1. InGaAl2N4 in P3m1: PBE (remark: doubtful) static ε_r 11
2. TiSnO4 in No. 30, -2.4% uniaxial strain along [010]: PBE static ε_r 22
3. Ba2SiN2Cl2 in No. 12: PBE static ε_r 10
4. HfSi5N8 in No. 82: PBEsol static ε_r 14
5. cubic Cs3AlF6, +2% uniaxial strain along [111], other dimensions held: r2SCAN static ε_r 10
6. RbLaS2 in No. 166: PBEsol static ε_r 13
7. SnSiO4 in Cmmm, +6.75% shear strain between [001] and [010]: LDA static ε_r 13
8. GeSi5N8 in No. 6, -3.6% biaxial strain in the (100) plane, other dimensions held: r2SCAN static ε_r 8
9. ZnAl2O4 in No. 227, on the lattice of ZnGa2O4: PBEsol static ε_r 11 [expt.: unstrained ZnAl2O4 (spinel, Fd-3m): static permittivity 8.5 (ceramic, microwave frequency)]
10. Al3P2As in No. 119: LDA static ε_r 11
11. anatase-type SnO2: r2SCAN static ε_r 9 [expt.: SnO2 (cassiterite, P42/mnm): static permittivity 13 (natural mineral, dielectric-liquid separation method)]
12. Ca2OsH6 in No. 225, on the lattice of Sr2OsH6: PBEsol static ε_r 16